Calculated properties

cotunnite-type EuCl<sub>2</sub>
functional: HSE06 hybrid DFT
bandgap calculated with the HSE06 hybrid functional: 3.37 eV

half-Heusler ZrPtSn
functional: QSGW
lowest direct quasiparticle bandgap at the QSGW level: 1.97 eV